Simulation summary

## Ba2SrIn2P4 (space group No. 12)
SOGGA results
formation energy: -0.78 eV per atom

## Pb2ZnSnS4 (space group No. 25)
BEEF-vdW results
cell volume per atom: 25.7 Å3/atom

## Cs2CaCl4 (space group No. 139)
r²SCAN results
lowest q = 0 optical phonon frequency ν_opt (minus sign if imaginary): 38.49 cm-1
orientationally averaged electronic relative permittivity ε_r,∞: 2.463
mean long-wavelength refractive index: 1.569
birefringence Δn (n_e − n_o): 0.001

## In5GaN2Bi4 (space group C2)
rVV10 results
calculated E_g: 0.00 eV